With DFT-r2SCAN, we obtain for a Zn atom (with a share of the trapped electrons; neighbours O at 1.95 and 2.00 Å; nearest metal Zn at 2.37 Å; 4.43 Å from the defect) at interstitial H (charge -1; as a hydroxyl; nearest metals Zn at 2.4 Å, Zn at 2.5 Å, Zn at 2.7 Å, Zn at 2.8 Å and Zn at 2.8 Å) in amorphous oxide of In and Zn in the atomic ratio 1:5 (remark: such values missed their lab check; a learned potential made the glass; it may ionize in a larger cell; metals trap two of the electrons, and in HSE06 such forms are almost never as stable as charge +1) a ⁶⁷Zn quadrupolar coupling constant C_Q of 41.5 MHz and a quadrupolar asymmetry parameter η$_{Q}$ of 0.38.

Calculations on a Zn atom (with a share of the trapped electrons; neighbours O at 1.96, 1.99 and 2.00 Å; nearest metal Zn at 2.72 Å; 3.24 Å from the defect) at an O vacancy holding one H (charge -1; as H on metal; the missing O was bonded to 2 In and 2 Zn; nearest metals Zn at 1.9 Å, In at 2.1 Å, In at 2.3 Å, Zn at 2.7 Å and Zn at 3.2 Å) in amorphous oxide of In and Zn in the atomic ratio 1:2 with LAK on r2SCAN geometries (remark: such values missed their lab check; a learned potential made the glass; it may ionize in a larger cell; metals trap two of the electrons, and in HSE06 such forms are almost never as stable as charge +1) yield a ⁶⁷Zn quadrupolar coupling constant C_Q of -7.0 MHz and a quadrupolar asymmetry parameter η$_{Q}$ of 0.31.